Computed values

YCuZnAsP (No. 156); r2SCAN; shear modulus 44 GPa; Young's modulus 113 GPa
antifluorite disodium oxide; r2SCAN; shear modulus 35 GPa; Young's modulus 85 GPa
KNaSb2Se4 (No. 2); r2SCAN+rVV10; shear modulus 9 GPa; Young's modulus 24 GPa
SrTiN2 (No. 129); r2SCAN; shear modulus 56.6 GPa; Young's modulus 149 GPa
CuSeCl5 (No. 5); r2SCAN+U+rVV10; shear modulus 11 GPa; Young's modulus 27 GPa
cobalt arsenic sulfide (No. 31); r2SCAN; shear modulus 110 GPa; Young's modulus 262 GPa
AgGa2Si2As5 (P21); r2SCAN; shear modulus 42 GPa; Young's modulus 105 GPa
Rb2Li2Mg3H4F6 (No. 139); r2SCAN+rVV10; shear modulus 44 GPa; Young's modulus 107 GPa
RaSc2O4 (C2/c); r2SCAN; shear modulus 65 GPa; Young's modulus 167 GPa
Y3InCN (No. 186); r2SCAN; shear modulus 53 GPa; Young's modulus 133 GPa
VRuRh6Ir (No. 65); r2SCAN; shear modulus 171 GPa; Young's modulus 429 GPa
BaCaAg4 (No. 191); r2SCAN; shear modulus 17 GPa; Young's modulus 46 GPa
InWO4 (No. 62); r2SCAN; shear modulus 13 GPa; Young's modulus 31 GPa
HfZr2TiPt4 (Pmm2); r2SCAN; shear modulus 58 GPa; Young's modulus 158 GPa
TiO(SeO3) (No. 15); r2SCAN+D4; shear modulus 42 GPa; Young's modulus 104 GPa
Hg3Cd3Zn2S8 (No. 160); r2SCAN+rVV10; shear modulus 18 GPa; Young's modulus 50 GPa